Simulation summary

## SiH2(NHtBu)2 adsorbed on bare Cu2O(111), not dissociated, surface concentration 0.81E14 cm-2
r2SCAN+rVV10 results
remark: at best metastable, as a reacted form is lower in r2SCAN+rVV10
d_min(N_ads-Cu_surf): 2.00 angstrom
min. d(H···O), H-bond with the adsorbed molecule's N-H as the donor: 1.86 angstrom
maximum adsorption-induced Si–N bond length change: 0.078 angstrom
maximum adsorption-induced C–N bond length change: 0.059 angstrom
maximum adsorption-induced N–H bond length change: 0.018 angstrom